Computed values

[r2SCAN+rVV10] monoclinic B2 Br8 Pb1 [C2/c, no. 15]: theoretical band gap Eg = 3.77 eV
[HSE06 hybrid DFT] monoclinic Mg2 P3 Sr2 [C2/m, no. 12]: theoretical band gap Eg = 1.10 eV
[HSE06 hybrid DFT] monoclinic Cu3 Nb1 O16 P4 [Pm, no. 6]: theoretical band gap Eg = 0.49 eV
[HSE06 hybrid DFT] CsAg5Te3 [P42/mnm]: theoretical band gap Eg = 0.52 eV